| crystal | space group | system | functional | remark | result |
|---|---|---|---|---|---|
| SiC | P63mc | Sn migration by the interstitial mechanism, 4H, charge 0 | HSE | r2SCAN's barrier changed by +0.55 eV from the smaller supercell to the larger, so it may not be converged in the cell's size | migration barrier in the (0 0 1) plane 2.69 eV |
| hafnium dioxide (HfO2) | P21/c | F–vacancy pair moving on the O sublattice, monoclinic, singly positive | HSE | - | migration barrier in the (1 0 0) plane 3.15 eV; energy of the highest-lying transition state in which the impurity atom moves 2.47 eV |
| germanium oxide (GeO2) | - | Ni interstitial migration, α-quartz, singly positive, unpaired electrons: 1 | CCSD(T) embedded in RPA+ | The program warned of embedding_open_shell_cut; this method missed its lab check | migration energy E_m parallel to [0 0 1] 0.26 eV |
| trisilicon tetranitride (Si3N4) | - | Au interstitial migration, β-phase, singly negative | RPA+ on HSE06's orbitals | this method missed its lab check | migration energy E_m parallel to [0 0 1] 0.12 eV |
| zirconium oxide (ZrO2) | P21/c | B interstitial migration, monoclinic, triply positive | r²SCAN | - | E_mig along [0 0 1] 0.60 eV; upper-bound estimate of the (1 0 0) in-plane migration energy barrier 1.10 eV; upper bound on the 3D migration barrier 3.06 eV |
| carbon (C) | - | Ge interstitial migration, diamond-cubic, net charge 0, unpaired electrons: 2 | HSE | If the spin changes on the way, to 0 unpaired electrons, the barrier in r2SCAN could be as low as 7.22 eV, or lower if opposite spins part; If the spin changes on the way, to 0 unpaired electrons, the barrier in HSE06 could be as low as 7.20 eV, or lower if opposite spins part | three-dimensional diffusion barrier 7.90 eV |
| Y2O3 | Ia-3 | P migration by the interstitial mechanism, bixbyite, charge +5 | HSE | r2SCAN's barrier changed by -0.50 eV from the smaller supercell to the larger, so it may not be converged in the cell's size | three-dimensional migration energy 2.65 eV |
| strontium titanium oxide (SrTiO3) | - | Co interstitial migration, tetragonal, triply positive, unpaired electrons: 2 | HSE | If the spin changes on the way, to 4 unpaired electrons, the barrier in HSE06 could be as low as 1.76 eV; this method missed its lab check | three-dimensional diffusion barrier 1.92 eV |
| gallium(III) nitride (GaN) | - | O interstitial migration, wurtzite, net charge 0 | CCSD(T) embedded in RPA+ | this method missed its lab check | migration barrier in the (0 0 1) plane 1.95 eV |
| Si2N2O | Cmc21 | Ta migration by the interstitial mechanism, orthorhombic, charge +2, unpaired electrons: 3 | r²SCAN | - | E_mig along [0 0 1] 1.04 eV; upper-bound estimate of the (1 0 0) in-plane migration energy barrier 3.92 eV |
| cubic perovskite RbHgF3 | Pm-3m | F migration by the vacancy mechanism, charge: -1, path: the easiest | r²SCAN on a learned potential's paths | - | diffusion energy barrier 0.20 eV |
| olivine cobalt(II) orthosilicate | - | vacancy-mediated Co self-diffusion, ion charge: 2, path: the easiest | r²SCAN+U on a learned potential's paths | - | diffusion energy barrier 0.72 eV |